When NbNi3 in Pmmn (+1.5% biaxial strain in the (001) plane, other dimensions held) is calculated with DFT (PBEsol), the computed energy band gap is 0.00 eV.
In experiments on GeS (B16, Pnma), the band gap is 1.77 eV. We ran rev-vdW-DF2 on orthorhombic germanium monosulfide in Cmcm and found that its computed energy band gap is 0.42 eV.
In experiments on AlN (wurtzite, P63mc), the band gap is 6.2 eV (298 K). We ran r2SCAN+rVV10 on hexagonal aluminum nitride in P6̄m2 and found that its computed energy band gap is 2.41 eV.
When monoclinic In₆P₅As in Pm (+3% biaxial strain in (001), no Poisson relaxation) is calculated with DFT (PBEsol) (remark: doubtful: the gap is so narrow that the bands may be crossed or inverted), the computed energy band gap is 0.06 eV.
As measured, CsF (Fm-3m) has a band gap of 9.9 eV (rocksalt). When NaCl-type cesium fluoride is calculated with AM05, the computed energy band gap is 5.43 eV.
When tetragonal ordered In₀.₂₅Al₀.₇₅Sb in P4̄m2 (lattice fixed to that of GaAl₃Sb₄) is calculated with DFT (PBE), the computed energy band gap is 1.01 eV.
When tetragonal ordered Fe₃Ga₀.₅In₀.₅ in P4/mmm (at 10 GPa) is calculated with r2SCAN meta-GGA, the computed energy band gap is 0.00 eV.
When CuAlC2O6 in R-3 (-1.5% biaxial strain in the (0001) plane) is calculated with HSE03, the computed energy band gap is 3.10 eV.